β-Ga2O3, sulfur–beryllium defect pair (S_O–Be_Ga), charge +1, at a 4-fold site of Ga and a 3-fold site of O, C1 symmetry, atom: the defect's Be, with 3 O and 1 S as neighbours by r2SCAN -> largest principal self-force constant with all other atoms frozen 17.9 eV/Å², on-site IFC (intermediate axis, other atoms fixed) 14.4 eV/Å², on-site force constant along the softest direction (all other atoms fixed) 9.73 eV/Å²
diamond (C), tin–boron defect pair (Sn_C–B_C), charge +1, C3v symmetry, atom: the defect's B, with 3 C and 1 Sn as neighbours by r2SCAN -> largest principal self-force constant with all other atoms frozen 40.8 eV/Å², on-site IFC (intermediate axis, other atoms fixed) 39.3 eV/Å², on-site force constant along the softest direction (all other atoms fixed) 32.7 eV/Å²
hexagonal La2O3 (P-3m1), Al on La's site next to Zr on La's site, charge -1, C1 symmetry, atom: the defect's Al, with 4 O, 1 Zr and 1 La as neighbours by r2SCAN -> largest principal self-force constant with all other atoms frozen 28.9 eV/Å², on-site IFC (intermediate axis, other atoms fixed) 26.0 eV/Å², on-site force constant along the softest direction (all other atoms fixed) 18.9 eV/Å²
HfO2 (Pca21, #29), zirconium–nitrogen defect pair (Zr_Hf–N_O), charge +3, at a 3-fold site of O, C1 symmetry, atom: the defect's N, with 2 O, 1 Zr and 2 Hf as neighbours by r2SCAN -> largest principal self-force constant with all other atoms frozen 33.2 eV/Å², on-site IFC (intermediate axis, other atoms fixed) 24.9 eV/Å², on-site force constant along the softest direction (all other atoms fixed) 11.6 eV/Å²
cubic Y2O3, aluminum–aluminum defect pair (Al_Y–Al_Y), charge 0, C1 symmetry, atom: the defect's Al with the shorter distance to its nearest O, with 4 O as neighbours by r2SCAN (remark: the structure may be metastable in r2SCAN) -> largest principal self-force constant with all other atoms frozen 20.9 eV/Å², on-site IFC (intermediate axis, other atoms fixed) 18.3 eV/Å², on-site force constant along the softest direction (all other atoms fixed) 15.8 eV/Å²
romarchite (SnO), hydrogen–hydrogen defect pair (H_i–H_i), charge +2, C1 symmetry, atom: the defect's H with the longer distance to its nearest O, with 1 O as neighbours by r2SCAN (remark: the structure may be metastable in r2SCAN) -> largest principal self-force constant with all other atoms frozen 36.7 eV/Å², on-site IFC (intermediate axis, other atoms fixed) 3.88 eV/Å², on-site force constant along the softest direction (all other atoms fixed) 2.44 eV/Å², harmonic zero-point energy difference (H minus D) 88 meV